Calculated properties

r2SCAN predicts that Rb2(N3)Br (R-3m) has a mean atomic volume of 29.8 A^3/atom.
r2SCAN gives Sr4Ti5P2O9 (P4/mmm) a mean atomic volume of 13.7 A^3/atom.
r2SCAN+rVV10 predicts that Na2LiPO4 (I-4) (remark: without LO-TO splitting) has a highest phonon wavenumber at q = 0 (without LO–TO splitting) of 1018 cm⁻¹.
r2SCAN gives YThAs2 (R-3m) a volumetric mass density of 7.54 g/cm^3, an energy relative to competing phases of 6 meV atom⁻¹, an E_coh per atom of 5.66 eV per atom and a N(E_F) of 0.37 per eV per atom.
r2SCAN+U gives double perovskite Sr2CoNbO6 (Fm-3m) a magnetization M of 0.00 μB/atom.
DD-r2SCANH with spin-orbit coupling gives PbSn5N8 (F-43m) a computed band-gap energy of 1.03 eV.
r2SCAN gives BaMgHg (P4/nmm) a volumetric mass density of 6.16 g/cm^3, an energy relative to competing phases of -1 meV atom⁻¹, an E_coh per atom of 1.81 eV per atom and a N(E_F) of 0.74 per eV per atom.
r2SCAN predicts that LaMgZn2 (Fm-3m) has a mean atomic volume of 22.0 A^3/atom.
r2SCAN predicts that LiNiSb (F-43m) has a mean atomic volume of 16.8 A^3/atom.
r2SCAN gives BaPdGe3 (I4mm) a volumetric mass density of 7.03 g/cm^3, an energy relative to competing phases of -39 meV atom⁻¹, an E_coh per atom of 4.14 eV per atom and a N(E_F) of 0.35 per eV per atom.
r2SCAN+rVV10 gives Rb2NiCl6 (I4/mmm) a volumetric mass density of 3.27 g/cm^3 and an E_coh per atom of 3.00 eV per atom.
HSE06 gives LiMgSb (P63mc) a magnetization M of 0.00 μB/atom.